Within r2SCAN meta-GGA, ordered Pt-for-W substitution (1 per 16 W sites) in W (Im3̄m) (neutral W₁₅Pt supercell, space group Pm-3m) (remark: good to about 1 Å³) is found to have a solute-induced change in volume ΔV per atom of platinum, referenced to the pure matrix of -0.1 Å³.